formula	system	functional	remark	result
clean Rh(111)	ordered monolayer of the carboxylic acid C13H23F3O2 (R-COOH → RCOO* + ½ H2, R = 12,12,12-trifluorododecyl)	optB88-vdW on rev-vdW-DF2 geometries	not checked against measurements; a small difference, which magnifies errors	energy change per molecule added on taking the packing density from 3.22 to 4.02 per nm² (negative if energy is released) -2.9 eV; energy change per molecule added on taking the packing density from 4.02 to 4.60 per nm² (negative if energy is released) -1.7 eV
hydroxylated rutile SnO2(110), with 4.7 terminal OH and 4.7 bridging OH per nm²	ordered monolayer of the aminosilane C22H49NSi (O-H* + R-SiMe2(NMe2) → O-SiMe2R* + HNMe2, R = octadecyl)	optB88-vdW on rev-vdW-DF2 geometries	not checked against measurements; sensitive to the slab's thickness; a small difference, which magnifies errors	energy change per molecule added on taking the packing density from 2.33 to 3.11 per nm² (negative if energy is released) -1.4 eV
bare α-Al2O3(0001)	ordered monolayer of the phosphonic acid C11H26NO3P (R-PO(OH)2 → RPO3H* + H*, R = 11-aminoundecyl, H* on a surface anion)	BEEF-vdW on rev-vdW-DF2 geometries	not checked against measurements; a small difference, which magnifies errors; at one density or more, protons moved, so the layer isn't quite the equation's product; at one density or more, includes a rearrangement of the surface	energy change per molecule added on taking the packing density from 2.56 to 3.41 per nm² (negative if energy is released) -2.1 eV; energy change per molecule added on taking the packing density from 3.41 to 5.11 per nm² (negative if energy is released) -2.1 eV
bare WC(0001), ending in W	ordered monolayer of the thiol C10H5F17S (R-SH → RS* + ½ H2, R = 1H,1H,2H,2H-perfluorodecyl)	r2SCAN+rVV10 on rev-vdW-DF2 geometries	not checked against measurements; a small difference, which magnifies errors	energy change per molecule added on taking the packing density from 2.28 to 2.73 per nm² (negative if energy is released) -3.2 eV; energy change per molecule added on taking the packing density from 2.73 to 3.42 per nm² (negative if energy is released) -3.2 eV
uncoated rutile-phase GeO2(110)	ordered monolayer of the carboxylic acid C9H18O2 (R-COOH → RCOO* + H*, R = octyl, H* on a surface anion)	optB88-vdW on rev-vdW-DF2 geometries	not checked against measurements; sensitive to the slab's thickness; a small difference, which magnifies errors; at one density or more, protons moved, so the layer isn't quite the equation's product	energy change per molecule added on taking the packing density from 3.74 to 4.20 per nm² (negative if energy is released) -1.3 eV
bare tetragonal SrTiO3(001), SrO-ended	ordered monolayer of the amine C10H6F17N (R-NH2 → RNH2*, R = 1H,1H,2H,2H-perfluorodecyl)	r2SCAN+rVV10 on rev-vdW-DF2 geometries	not checked against measurements; a small difference, which magnifies errors	energy change per molecule added on taking the packing density from 1.65 to 2.20 per nm² (negative if energy is released) -1.3 eV; energy change per molecule added on taking the packing density from 2.20 to 3.30 per nm² (negative if energy is released) -1.4 eV
anatase-type TiO2 with a clean exposed (101) plane	ordered monolayer of the carboxylic acid C12H22O2 (R-COOH → RCOO* + H*, R = undec-10-enyl, H* on a surface anion)	r2SCAN+rVV10 on rev-vdW-DF2 geometries	not checked against measurements; a small difference, which magnifies errors	energy change per molecule added on taking the packing density from 2.58 to 3.45 per nm² (negative if energy is released) -2.2 eV; energy change per molecule added on taking the packing density from 3.45 to 5.17 per nm² (negative if energy is released) -1.9 eV
clean ZrN(100)	ordered monolayer of the phosphonic acid C18H39O3P (R-PO(OH)2 → RPO3H* + ½ H2, R = octadecyl)	rev-vdW-DF2	not checked against measurements; a small difference, which magnifies errors	energy change per molecule added on taking the packing density from 3.18 to 3.82 per nm² (negative if energy is released) -5.8 eV; energy change per molecule added on taking the packing density from 3.82 to 4.77 per nm² (negative if energy is released) -5.0 eV
clean RuAl(110)	ordered monolayer of the carboxylic acid C13H26O2 (R-COOH → RCOO* + ½ H2, R = dodecyl)	rev-vdW-DF2	not checked against measurements; r2SCAN+rVV10's magnetism here may be an artefact; a small difference, which magnifies errors	energy change per molecule added on taking the packing density from 3.19 to 3.99 per nm² (negative if energy is released) -2.5 eV; energy change per molecule added on taking the packing density from 3.99 to 5.32 per nm² (negative if energy is released) -2.4 eV
clean θ-TaN(0001) (Ta-terminated)	ordered monolayer of the carboxylic acid C13H26O2 (R-COOH → RCOO* + ½ H2, R = dodecyl)	BEEF-vdW on rev-vdW-DF2 geometries	not checked against measurements; the uncoated surface has a lower, rebuilt form; a small difference, which magnifies errors; at one density or more, a carboxylate has bent over, and binds through its carbon too	energy change per molecule added on taking the packing density from 3.84 to 4.48 per nm² (negative if energy is released) -2.1 eV; energy change per molecule added on taking the packing density from 4.48 to 5.38 per nm² (negative if energy is released) -0.8 eV